Calculated properties

PBEsol run on Cu3Sn in P63/mmc, (0001) surface, 6.4 Å film finished: average nearest-neighbour interatomic distance = 2.616 angstrom, film thickness t from the outermost nuclear positions = 4.756 angstrom, shortest interatomic distance = 2.577 angstrom
PBEsol run on ZrSiS in P4/nmm, Hf substituting for Zr, under -2.4% of biaxial strain in the (001) plane, 1 in 8 finished: lattice parameter a = 3.438 angstrom, lattice constant c = 8.163 angstrom, mean dopant-site bond length (CN = 9) = 2.699 angstrom, volume change per atom = -0.239 %
PBE run on LiP5 in No. 33 finished: computed largest Eg near the Fermi energy = 1.244 eV, computed highest occupied to lowest unoccupied eigenvalue gap = 1.244 eV
PBEsol run on TiWN in No. 156 finished: lattice parameter a = 2.979 angstrom, lattice constant c = 4.654 angstrom
PBE run on ZrCuSiAs in No. 129, (100) surface, 7.3 Å film finished: density of states within about 0.2 eV of the Fermi energy = 0.518 states/eV per atom
PBE run on HfZr, thin film exposing the (11-20) face, about 10 Å thick, with Al for the outermost Hf finished: density of states within about 0.2 eV of the Fermi energy = 1.227 states/eV per atom
r2SCAN run on Zr, (0001) film, about 8 Å thick, with Ta for the outermost Zr finished: workfunction = 4.28 eV
HSE06@PBE run on low cristobalite (silica), (001) surface, 7.1 Å film finished: ionization energy = 9.54 eV [experiment: SiO2 (amorphous): ionisation energy = 9.4 eV]